Calculated properties

Calculations on a neutral C vacancy (site 4 of 5) in Hf2Zr2MoC5 [R3m] (30-atom cell, from the pure elements) with HSE06 hybrid DFT (remark: doubtful: it includes the strain energy of another functional's geometry) yield an energy of formation of -0.9 eV.
Calculations on a neutral vanadium-on-hafnium antisite defect (site 2 of 3) in As₂C₂Hf₃V [P3m1, No. 156] (32-atom cell) with r2SCAN meta-GGA yield an average outward breathing displacement of the defect's nearest neighbours of -0.046 Å and a largest host-atom relaxation distance of 0.105 Å.
With HSE06 hybrid DFT, we obtain for the (11-20) surface of NbCrGaC [P63mc] (6.0 Å film) (remark: doubtful: it includes the strain energy of another functional's geometry) a surface formation energy of 2.5 J m-2.
With MACE-MPA-0 (machine-learned potential), we obtain for Hf₂N₃Sc₂ [C2/m, No. 12] a bulk modulus of 175 GPa.
Calculations on Pb₆Se₇Sn₂Te [Pm, No. 6] with HSE06 hybrid DFT yield a calculated widest gap in the density of states around E_F of 0.694 eV and a calculated occupied-unoccupied gap of 0.694 eV.
Calculations on a lead dopant on a ruthenium site (Pb_Ru) in CsCl-type ruthenium monosilicide [Pm-3m, No. 221] (6.25% Pb) with SCAN+rVV10 yield a density of electronic states g(E) within roughly 0.4 eV on either side of the Fermi level of 0.281 states/eV per atom.
Calculations on the (11-20) face of BGa₃N₃P [P3m1, No. 156] (6.4 Å film) with DFT (PBEsol) yield a surface formation energy of 1.5 J m-2.
Calculations on the (11-20) surface of Bi2Sb2Te3 [R-3m] (8.7 Å film) with DFT (PBEsol) yield an ionization potential of 4.3 eV.